Relaxed structures from a DFT study of gaseous RhCp(vtms)(CO); name: carbonyl(cyclopentadienyl)(vinyltrimethylsilane)rhodium

They can include metastable forms and fragments. An ion may have rearranged or come apart. Learned potentials proposed many of the starting structures.

The neutral form of RhCp(vtms)(CO) (11 C, 17 H, 1 O, 1 Rh and 1 Si atoms, singlet), relaxed in ωB97X-D3(BJ):
31
pbc="F F F"
Rh -0.86 0.73 1.284
C 0.414 -0.073 2.997
C -0.97 0.07 3.396
C -1.756 -0.843 2.644
C -0.881 -1.469 1.705
C 0.463 -1.032 1.968
H 1.26 0.461 3.427
H -1.333 0.722 4.19
H -2.83 -1 2.733
H -1.171 -2.216 0.968
H 1.357 -1.368 1.447
C -1.861 0.706 -0.573
C -0.497 1.039 -0.799
Si 0.772 -0.046 -1.624
C 0.759 0.406 -3.447
C 0.381 -1.878 -1.5
C 2.476 0.33 -0.944
H -2.644 1.466 -0.661
H -2.212 -0.314 -0.769
H -0.297 2.101 -0.999
H -0.219 0.18 -3.903
H 0.955 1.481 -3.591
H 1.53 -0.153 -4.003
H 0.943 -2.414 -2.281
H -0.689 -2.073 -1.676
H 0.657 -2.321 -0.534
H 2.719 1.393 -1.107
H 2.54 0.14 0.137
H 3.248 -0.271 -1.452
C -1.06 2.555 1.441
O -1.195 3.691 1.528

The cation of RhCp(vtms)(CO) (11 C, 17 H, 1 O, 1 Rh and 1 Si atoms, charge +1, doublet), relaxed in ωB97X-D3(BJ):
31
pbc="F F F"
Rh -1.178 0.603 0.186
C -2.709 1.473 -1.102
C -1.46 1.836 -1.683
C -0.734 2.574 -0.705
C -1.594 2.793 0.432
C -2.809 2.112 0.195
H -3.496 0.895 -1.588
H -1.092 1.524 -2.66
H 0.266 2.989 -0.832
H -1.337 3.356 1.329
H -3.666 2.069 0.866
C 0.127 0.309 2.026
C 0.906 0.335 0.883
Si 1.51 -1.199 -0.069
C 3.367 -1.079 -0.105
C 0.941 -2.735 0.821
C 0.814 -1.125 -1.806
H -0.18 -0.641 2.474
H 0.015 1.188 2.669
H 1.415 1.282 0.663
H 3.791 -1.933 -0.656
H 3.704 -0.157 -0.605
H 3.79 -1.091 0.912
H 1.367 -3.615 0.313
H 1.299 -2.757 1.862
H -0.151 -2.87 0.826
H 1.228 -1.957 -2.398
H -0.284 -1.225 -1.838
H 1.095 -0.189 -2.312
C -2.153 -0.95 0.774
O -2.792 -1.813 1.129

The anion of RhCp(vtms)(CO) (11 C, 17 H, 1 O, 1 Rh and 1 Si atoms, charge -1, doublet), relaxed in ωB97X-D3(BJ):
31
pbc="F F F"
Rh -1.314 -0.52 0.9
C 0.514 -1.978 1.872
C 0.959 -0.652 2.094
C 0.002 0.007 2.925
C -1.024 -0.932 3.231
C -0.724 -2.156 2.565
H 1.011 -2.728 1.254
H 1.866 -0.204 1.686
H 0.064 1.034 3.289
H -1.905 -0.739 3.843
H -1.308 -3.076 2.613
C -1.442 -1.137 -1.083
C -1.076 0.252 -1.054
Si 0.616 0.866 -1.422
C 1.136 2.252 -0.261
C 0.676 1.618 -3.162
C 1.893 -0.517 -1.414
H -2.449 -1.425 -1.413
H -0.678 -1.894 -1.31
H -1.875 0.967 -1.297
H 0.41 3.08 -0.327
H 1.146 1.906 0.782
H 2.133 2.649 -0.521
H 1.683 1.998 -3.409
H -0.034 2.459 -3.248
H 0.396 0.867 -3.92
H 1.827 -1.122 -0.5
H 1.732 -1.185 -2.277
H 2.914 -0.106 -1.49
C -3.108 0.066 0.856
O -4.041 0.348 0.198

The neutral form of Rh(vtms)(CO) (6 C, 12 H, 1 O, 1 Rh and 1 Si atoms, doublet), relaxed in ωB97X-D3(BJ):
21
pbc="F F F"
Rh -0.008 0.722 2.053
C 0.79 -1.249 1.699
C 1.22 -0.394 0.671
Si 0.193 -0.015 -0.825
C -1.605 -0.142 -0.282
C 0.554 1.752 -1.333
C 0.49 -1.164 -2.274
H -0.084 -1.899 1.575
H 1.485 -1.581 2.48
H 2.258 -0.036 0.714
H -2.276 0.179 -1.096
H -1.848 0.506 0.587
H -1.878 -1.172 -0.004
H 0.332 2.453 -0.511
H -0.05 2.053 -2.204
H 1.616 1.877 -1.6
H 0.281 -2.209 -1.996
H -0.152 -0.903 -3.131
H 1.538 -1.109 -2.608
C -1.106 1.111 3.572
O -1.748 1.221 4.514

The cation of Rh(vtms)(CO) (6 C, 12 H, 1 O, 1 Rh and 1 Si atoms, charge +1, singlet), relaxed in ωB97X-D3(BJ):
21
pbc="F F F"
Rh 1.424 1.327 -0.61
C -0.46 2.082 -0.037
C -0.081 1.005 0.8
Si -0.315 -0.745 0.163
C -2.101 -1.112 -0.17
C 0.595 -0.651 -1.554
C 0.553 -1.985 1.225
H -1.096 1.919 -0.917
H -0.479 3.111 0.339
H 0.218 1.222 1.832
H -2.559 -0.366 -0.839
H -2.675 -1.121 0.77
H -2.209 -2.103 -0.64
H -0.075 -1.256 -2.185
H 1.579 -1.148 -1.578
H 0.614 0.273 -2.191
H 0.047 -2.081 2.198
H 0.55 -2.979 0.75
H 1.6 -1.7 1.412
C 2.21 2.726 0.322
O 2.661 3.582 0.91

The anion of Rh(vtms)(CO) (6 C, 12 H, 1 O, 1 Rh and 1 Si atoms, charge -1, singlet), relaxed in ωB97X-D3(BJ):
21
pbc="F F F"
Rh 0.386 0.899 2.226
C 0.508 -1.094 1.875
C 1.086 -0.448 0.715
Si 0.128 -0.034 -0.779
C -1.718 -0.326 -0.547
C 0.378 1.771 -1.287
C 0.639 -1.041 -2.31
H -0.484 -1.567 1.798
H 1.171 -1.638 2.565
H 2.186 -0.432 0.64
H -2.28 -0.045 -1.454
H -2.084 0.269 0.305
H -1.925 -1.388 -0.331
H -0.02 2.441 -0.508
H -0.123 2.007 -2.242
H 1.454 1.991 -1.401
H 0.479 -2.118 -2.134
H 0.067 -0.75 -3.208
H 1.712 -0.897 -2.529
C -0.481 1.195 3.799
O -1.077 1.204 4.81
